We ran harmonic transition-state theory on RPBE//rev-vdW-DF2 on the elementary step Al(CH3)2* + * → Al(CH3)* + CH3* on Rh(211) and found that its log₁₀ of the forward rate constant k_f (s⁻¹) at 200 °C is 12.6, its log₁₀ of the forward rate constant k_f (s⁻¹) at 300 °C is 12.6, its log₁₀ of the forward rate constant k_f (s⁻¹) at 400 °C is 12.6 and its base-10 logarithm of the per-site reverse rate constant in s⁻¹ at 300 °C and unit coverages is 4.2.

We ran harmonic transition-state theory on optB88-vdW//rev-vdW-DF2 on the reaction Ru(CH2CHCHCH2)(PhEt)* → Ru(PhEt)* + CH2CHCHCH2* on Ru(0001) precovered with 7.5 NH per nm² (1.59 nm² cell, PhEt: ethylbenzene) (remark: the same calculation in rev-vdW-DF2 missed its lab check on clean surfaces' barriers; a lower path may have been missed; only an estimate, as no saddle converged; may be too fast, as any rise to the separated fragments isn't counted) and found that its log₁₀ of the forward rate constant k_f (s⁻¹) at 200 °C is 1.8, its log₁₀ of the forward rate constant k_f (s⁻¹) at 300 °C is 4.3, its log₁₀ of the forward rate constant k_f (s⁻¹) at 400 °C is 6.1 and its log10 of the probability of reaction per impinging gas molecule at 300 °C, provided the layer does not block it is -5.9.

When the surface dissociation step HCN* + * → CN* + H* on Al/Ni-terminated NiAl(110) is calculated with harmonic transition-state theory on r2SCAN+rVV10//rev-vdW-DF2 (remark: the same calculation in rev-vdW-DF2 missed its lab check on barriers), the log₁₀ of the forward rate constant k_f (s⁻¹) at 200 °C is 2.9, the log₁₀ of the forward rate constant k_f (s⁻¹) at 300 °C is 4.7, the log₁₀ of the forward rate constant k_f (s⁻¹) at 400 °C is 6.0, the base-10 logarithm of the per-site reverse rate constant in s⁻¹ at 300 °C and unit coverages is 2.2 and the reactive sticking coefficient at 300 °C (log10) is -0.1.

When the formation of Al(N(CH3)2)2* and N(CH3)2* from Al(N(CH3)2)3* on the Al3Sc(111) slab with both Al and Sc in the terminating layer is calculated with harmonic transition-state theory on RPBE//rev-vdW-DF2, the log₁₀ of the forward rate constant k_f (s⁻¹) at 200 °C is 7.0, the log₁₀ of the forward rate constant k_f (s⁻¹) at 300 °C is 8.0, the log₁₀ of the forward rate constant k_f (s⁻¹) at 400 °C is 8.7, the base-10 logarithm of the per-site reverse rate constant in s⁻¹ at 300 °C and unit coverages is 5.4 and the reactive sticking coefficient at 300 °C (log10) is -8.3.

When the surface dissociation step SiCl2I* + * → SiClI* + Cl* on Ni/Si-terminated NiSi(111) is calculated with harmonic transition-state theory on rev-vdW-DF2 (remark: this method missed its lab check on barriers), the log₁₀ of the forward rate constant k_f (s⁻¹) at 200 °C is 10.4, the log₁₀ of the forward rate constant k_f (s⁻¹) at 300 °C is 10.8 and the log₁₀ of the forward rate constant k_f (s⁻¹) at 400 °C is 11.0.

We ran harmonic transition-state theory on RPBE//rev-vdW-DF2 on the surface dissociation step AlF3* + * → AlF2* + F* on Al/Co-terminated CoAl(110) and found that its log₁₀ of the forward rate constant k_f (s⁻¹) at 200 °C is 5.8, its log₁₀ of the forward rate constant k_f (s⁻¹) at 300 °C is 7.1, its log₁₀ of the forward rate constant k_f (s⁻¹) at 400 °C is 8.0, its base-10 logarithm of the per-site reverse rate constant in s⁻¹ at 300 °C and unit coverages is 11.4 and its reactive sticking coefficient at 300 °C (log10) is -0.1.

When the decomposition of surface-bound CHCCHCHC to surface-bound CCHCHC and CH on silicon-terminated NbSi2(10-12) is calculated with harmonic transition-state theory on rev-vdW-DF2 (remark: this method missed its lab check on barriers; the saddle has no imaginary mode on a rigid slab; the barrier may be too low, as DFT didn't follow the whole path), the log₁₀ of the forward rate constant k_f (s⁻¹) at 200 °C is -2.1, the log₁₀ of the forward rate constant k_f (s⁻¹) at 300 °C is 0.6, the log₁₀ of the forward rate constant k_f (s⁻¹) at 400 °C is 2.4 and the base-10 logarithm of the per-site reverse rate constant in s⁻¹ at 300 °C and unit coverages is -2.6.

We ran harmonic transition-state theory on optB88-vdW//rev-vdW-DF2 on CH3NCH2(ads) → CH3NCH(ads) + H(ads) on hexagonal MoSi2(10-11) (Si termination) (remark: the same calculation in rev-vdW-DF2 missed its lab check on barriers) and found that its log₁₀ of the forward rate constant k_f (s⁻¹) at 200 °C is 3.1, its log₁₀ of the forward rate constant k_f (s⁻¹) at 300 °C is 4.8, its log₁₀ of the forward rate constant k_f (s⁻¹) at 400 °C is 6.1, its base-10 logarithm of the per-site reverse rate constant in s⁻¹ at 300 °C and unit coverages is 2.8 and its reactive sticking coefficient at 300 °C (log10) is 0.0.

We ran harmonic transition-state theory on rev-vdW-DF2 on the reaction Ir(EtCp)(chd)* → Ir(cyclo[C(CHCH3)CHCHCHCH])(chd)* + H* on Ir(111) (chd: 1,3-cyclohexadiene) (remark: this method missed its lab check on barriers) and found that its log₁₀ of the forward rate constant k_f (s⁻¹) at 200 °C is 8.1, its log₁₀ of the forward rate constant k_f (s⁻¹) at 300 °C is 9.1, its log₁₀ of the forward rate constant k_f (s⁻¹) at 400 °C is 9.9, its base-10 logarithm of the per-site reverse rate constant in s⁻¹ at 300 °C and unit coverages is -16.5 and its reactive sticking coefficient at 300 °C (log10) is 0.0.

We ran harmonic transition-state theory on r2SCAN+rVV10//rev-vdW-DF2 on the surface dissociation step SiClF* + * → SiF* + Cl* on Co/Si-terminated CoSi(100) (remark: the same calculation in rev-vdW-DF2 missed its lab check on barriers; the saddle has no imaginary mode on a rigid slab; the slab's lower magnetic state isn't used) and found that its log₁₀ of the forward rate constant k_f (s⁻¹) at 200 °C is 8.7, its log₁₀ of the forward rate constant k_f (s⁻¹) at 300 °C is 9.5, its log₁₀ of the forward rate constant k_f (s⁻¹) at 400 °C is 10.0 and its base-10 logarithm of the per-site reverse rate constant in s⁻¹ at 300 °C and unit coverages is 10.5.

We ran harmonic transition-state theory on optB88-vdW//rev-vdW-DF2 on splitting of chemisorbed CH3CHCH into adsorbed CH3CCH and a hydrogen adatom on Al-terminated θ-CuAl2(001) (remark: the same calculation in rev-vdW-DF2 missed its lab check on barriers) and found that its log₁₀ of the forward rate constant k_f (s⁻¹) at 200 °C is 3.9, its log₁₀ of the forward rate constant k_f (s⁻¹) at 300 °C is 5.5, its log₁₀ of the forward rate constant k_f (s⁻¹) at 400 °C is 6.7 and its base-10 logarithm of the per-site reverse rate constant in s⁻¹ at 300 °C and unit coverages is 8.7.

When cyclo[CH2CH2CH2CH2CH](ads) → cyclo[CH2CH2CH2CHCH](ads) + H(ads) on the mixed Ru/Si-terminated (110) surface of CsCl-structured RuSi is calculated with harmonic transition-state theory on r2SCAN+rVV10//rev-vdW-DF2 (remark: the same calculation in rev-vdW-DF2 missed its lab check on barriers), the log₁₀ of the forward rate constant k_f (s⁻¹) at 200 °C is 8.0, the log₁₀ of the forward rate constant k_f (s⁻¹) at 300 °C is 8.9, the log₁₀ of the forward rate constant k_f (s⁻¹) at 400 °C is 9.5 and the base-10 logarithm of the per-site reverse rate constant in s⁻¹ at 300 °C and unit coverages is 5.7.

We ran harmonic transition-state theory on RPBE//rev-vdW-DF2 on the dissociation of adsorbed CCCCC into adsorbed CCCC and adsorbed atomic carbon on the Si-terminated (111) surface of C54 TiSi2 (remark: the surface itself rearranges; the barrier may be too low, as DFT didn't follow the whole path) and found that its log₁₀ of the forward rate constant k_f (s⁻¹) at 200 °C is -2.5, its log₁₀ of the forward rate constant k_f (s⁻¹) at 300 °C is 0.2, its log₁₀ of the forward rate constant k_f (s⁻¹) at 400 °C is 2.2 and its base-10 logarithm of the per-site reverse rate constant in s⁻¹ at 300 °C and unit coverages is 3.8.

We ran harmonic transition-state theory on rev-vdW-DF2 on CH2C* → CH2* + C* on N/Ti-terminated TiN(100) (remark: this method missed its lab check on barriers; the surface itself rearranges; only an estimate, as no saddle converged) and found that its log₁₀ of the forward rate constant k_f (s⁻¹) at 200 °C is -5.2, its log₁₀ of the forward rate constant k_f (s⁻¹) at 300 °C is -1.8, its log₁₀ of the forward rate constant k_f (s⁻¹) at 400 °C is 0.6 and its base-10 logarithm of the per-site reverse rate constant in s⁻¹ at 300 °C and unit coverages is 13.1.

When the reaction MoO2Br2* + SiH3* → MoO2Br* + SiH3Br* on Mo(111) is calculated with harmonic transition-state theory on RPBE//rev-vdW-DF2 (remark: only an estimate, as no saddle converged), the log10 of the forward rate coefficient in s⁻¹ per surface site at 200 °C, for unit coverages of the reactants is -6.6, the log10 of the forward rate coefficient in s⁻¹ per surface site at 300 °C, for unit coverages of the reactants is -2.9, the log10 of the forward rate coefficient in s⁻¹ per surface site at 400 °C, for unit coverages of the reactants is -0.3 and the base-10 logarithm of the per-site reverse rate constant in s⁻¹ at 300 °C and unit coverages is 7.9.

We ran harmonic transition-state theory on RPBE//rev-vdW-DF2 on the elementary step TiHCl3* → TiCl3* + H* on the Al-terminated (110) surface of γ-TiAl and found that its log₁₀ of the forward rate constant k_f (s⁻¹) at 200 °C is 7.9, its log₁₀ of the forward rate constant k_f (s⁻¹) at 300 °C is 8.9 and its log₁₀ of the forward rate constant k_f (s⁻¹) at 400 °C is 9.7.

When CCCHCCC(a) → CCHCC(a) + C2(a), IrAl(110), Al/Ir termination is calculated with harmonic transition-state theory on rev-vdW-DF2 (remark: this method missed its lab check on barriers), the log₁₀ of the forward rate constant k_f (s⁻¹) at 200 °C is -2.1, the log₁₀ of the forward rate constant k_f (s⁻¹) at 300 °C is 0.5, the log₁₀ of the forward rate constant k_f (s⁻¹) at 400 °C is 2.3 and the base-10 logarithm of the per-site reverse rate constant in s⁻¹ at 300 °C and unit coverages is 1.1.

We ran harmonic transition-state theory on r2SCAN+rVV10//rev-vdW-DF2 on the reaction CH2NC* → CH2* + CN* on Ni-terminated δ-Ni2Si(100) (axes b < a < c) (remark: the same calculation in rev-vdW-DF2 missed its lab check on barriers) and found that its log₁₀ of the forward rate constant k_f (s⁻¹) at 200 °C is 6.0, its log₁₀ of the forward rate constant k_f (s⁻¹) at 300 °C is 7.2, its log₁₀ of the forward rate constant k_f (s⁻¹) at 400 °C is 8.0 and its base-10 logarithm of the per-site reverse rate constant in s⁻¹ at 300 °C and unit coverages is 2.5.

We ran harmonic transition-state theory on optB88-vdW//rev-vdW-DF2 on the reaction Hf(NH)Br2* → HfNBr2* + H* on Hf/N-terminated HfN(100) (remark: the same calculation in rev-vdW-DF2 missed its lab check on barriers; the program warned about an electronic state; the barrier may be too low, as DFT didn't follow the whole path) and found that its log₁₀ of the forward rate constant k_f (s⁻¹) at 200 °C is 3.1, its log₁₀ of the forward rate constant k_f (s⁻¹) at 300 °C is 4.7, its log₁₀ of the forward rate constant k_f (s⁻¹) at 400 °C is 5.9 and its base-10 logarithm of the per-site reverse rate constant in s⁻¹ at 300 °C and unit coverages is 3.5.

When H2O* + O* → 2 OH* on the Si-terminated TaSi2(10-12) surface is calculated with harmonic transition-state theory on r2SCAN+rVV10//rev-vdW-DF2 (remark: the same calculation in rev-vdW-DF2 missed its lab check on barriers; the surface itself rearranges), the log10 of the forward rate coefficient in s⁻¹ per surface site at 200 °C, for unit coverages of the reactants is 10.8, the log10 of the forward rate coefficient in s⁻¹ per surface site at 300 °C, for unit coverages of the reactants is 10.9 and the log10 of the forward rate coefficient in s⁻¹ per surface site at 400 °C, for unit coverages of the reactants is 11.0.

We ran harmonic transition-state theory on rev-vdW-DF2 on the reaction CNH* → NH* + C* on Co(0001) (remark: this method missed its lab check on barriers) and found that its log₁₀ of the forward rate constant k_f (s⁻¹) at 200 °C is -0.8, its log₁₀ of the forward rate constant k_f (s⁻¹) at 300 °C is 1.3, its log₁₀ of the forward rate constant k_f (s⁻¹) at 400 °C is 2.9 and its base-10 logarithm of the per-site reverse rate constant in s⁻¹ at 300 °C and unit coverages is 0.5.

We ran harmonic transition-state theory on r2SCAN+rVV10//rev-vdW-DF2 on the reaction Al(C2H5)Cl2* → Al(C2H5)Cl* + Cl* on Al-terminated RuAl(100) (remark: the same calculation in rev-vdW-DF2 missed its lab check on barriers) and found that its log₁₀ of the forward rate constant k_f (s⁻¹) at 200 °C is 6.1, its log₁₀ of the forward rate constant k_f (s⁻¹) at 300 °C is 7.3, its log₁₀ of the forward rate constant k_f (s⁻¹) at 400 °C is 8.1, its base-10 logarithm of the per-site reverse rate constant in s⁻¹ at 300 °C and unit coverages is 11.9 and its reactive sticking coefficient at 300 °C (log10) is 0.0.

When SiCl3* dissociation to SiCl2* + Cl* on Si-terminated IrSi(011) (cell axes ordered b < a < c) is calculated with harmonic transition-state theory on RPBE//rev-vdW-DF2, the log₁₀ of the forward rate constant k_f (s⁻¹) at 200 °C is 12.1, the log₁₀ of the forward rate constant k_f (s⁻¹) at 300 °C is 12.2, the log₁₀ of the forward rate constant k_f (s⁻¹) at 400 °C is 12.3 and the base-10 logarithm of the per-site reverse rate constant in s⁻¹ at 300 °C and unit coverages is 5.5.

We ran harmonic transition-state theory on r2SCAN+rVV10//rev-vdW-DF2 on the reaction Al(N(CH3)2)3* → Al(N(CH3)2)2* + N(CH3)2* on Al-terminated Al3Ti(110) (remark: the same calculation in rev-vdW-DF2 missed its lab check on barriers; the saddle has no imaginary mode on a rigid slab; the barrier may be too low, as DFT didn't follow the whole path) and found that its log₁₀ of the forward rate constant k_f (s⁻¹) at 200 °C is 4.8, its log₁₀ of the forward rate constant k_f (s⁻¹) at 300 °C is 6.3, its log₁₀ of the forward rate constant k_f (s⁻¹) at 400 °C is 7.3, its base-10 logarithm of the per-site reverse rate constant in s⁻¹ at 300 °C and unit coverages is 2.1 and its reactive sticking coefficient at 300 °C (log10) is 0.0.

We ran harmonic transition-state theory on RPBE//rev-vdW-DF2 on the conversion of Rh(CH3CH(CH2)CH3)(CO)2 + H to Rh(CO)2 + CH3CH(CH3)CH3 (all species adsorbed) on the Al/Rh termination of RhAl(110) and found that its log10 of the forward rate coefficient in s⁻¹ per surface site at 200 °C, for unit coverages of the reactants is 7.5, its log10 of the forward rate coefficient in s⁻¹ per surface site at 300 °C, for unit coverages of the reactants is 8.5, its log10 of the forward rate coefficient in s⁻¹ per surface site at 400 °C, for unit coverages of the reactants is 9.2 and its base-10 logarithm of the per-site reverse rate constant in s⁻¹ at 300 °C and unit coverages is -0.8.

When CCC_ads → C2_ads + C_ads on RhSi(011) (MnP prototype, Si surface termination, Miller indices for b < a < c) is calculated with harmonic transition-state theory on RPBE//rev-vdW-DF2, the log₁₀ of the forward rate constant k_f (s⁻¹) at 200 °C is -9.9, the log₁₀ of the forward rate constant k_f (s⁻¹) at 300 °C is -5.8, the log₁₀ of the forward rate constant k_f (s⁻¹) at 400 °C is -3.0 and the base-10 logarithm of the per-site reverse rate constant in s⁻¹ at 300 °C and unit coverages is 0.4.

When the formation of CH3C(CH2)CH3* and H* from CH3C(CH3)CH3* on the Mo/N-terminated β-Mo2N(001) slab is calculated with harmonic transition-state theory on rev-vdW-DF2 (remark: this method missed its lab check on barriers), the log₁₀ of the forward rate constant k_f (s⁻¹) at 200 °C is 10.5, the log₁₀ of the forward rate constant k_f (s⁻¹) at 300 °C is 11.0, the log₁₀ of the forward rate constant k_f (s⁻¹) at 400 °C is 11.3 and the base-10 logarithm of the per-site reverse rate constant in s⁻¹ at 300 °C and unit coverages is 6.2.

When cleavage of nitrogen from surface-bound HCN, with CH and N both staying adsorbed, on Mo5Si3(110) terminated by silicon is calculated with harmonic transition-state theory on RPBE//rev-vdW-DF2, the log₁₀ of the forward rate constant k_f (s⁻¹) at 200 °C is 4.0, the log₁₀ of the forward rate constant k_f (s⁻¹) at 300 °C is 5.6, the log₁₀ of the forward rate constant k_f (s⁻¹) at 400 °C is 6.7, the base-10 logarithm of the per-site reverse rate constant in s⁻¹ at 300 °C and unit coverages is -1.1 and the reactive sticking coefficient at 300 °C (log10) is -4.1.

When the reaction Al(N(CH3)2)I* → AlI* + N(CH3)2* on Al-terminated Al3Ta(110) is calculated with harmonic transition-state theory on rev-vdW-DF2 (remark: this method missed its lab check on barriers), the log₁₀ of the forward rate constant k_f (s⁻¹) at 200 °C is 1.3, the log₁₀ of the forward rate constant k_f (s⁻¹) at 300 °C is 3.4 and the log₁₀ of the forward rate constant k_f (s⁻¹) at 400 °C is 4.9.

When Mo(cyclo[CCHCHCHCHCH])* → Mo* + cyclo[CCHCHCHCHCH]* on Si-terminated Mo3Si(110) is calculated with harmonic transition-state theory on r2SCAN+rVV10//rev-vdW-DF2 (remark: the same calculation in rev-vdW-DF2 missed its lab check on barriers; no saddle was found on the path), the log₁₀ of the forward rate constant k_f (s⁻¹) at 200 °C is -3.5, the log₁₀ of the forward rate constant k_f (s⁻¹) at 300 °C is -0.2, the log₁₀ of the forward rate constant k_f (s⁻¹) at 400 °C is 2.0 and the base-10 logarithm of the per-site reverse rate constant in s⁻¹ at 300 °C and unit coverages is 13.0.